HISS gives O vacancy with 2 added H atoms near the amorphous HfO2/amorphous InGaZn4O7 interface (0.9 angstroms inside the InGaZn4O7 (amorphous) from interface 2) (remark: one site in one model; one charge is only metastable; the glass itself may hold the carrier; includes a wider rearrangement of the stack; the same calculation in HSE06 missed its lab check) a (+2/0) charge transition level above the VBM of amorphous InGaZn4O7 of 4.09 eV. TASK gives Si_Zn with added H near the a-Al2O3/a-InGaZn4O7 interface (2.6 angstroms inside the InGaZn4O7 (amorphous) from interface 1) (remark: one site in one model; the glass itself may hold the carrier; includes a wider rearrangement of the stack; the same calculation in HSE06 missed its lab check) a (+3/+1) charge transition level above the VBM of amorphous InGaZn4O7 of 2.05 eV.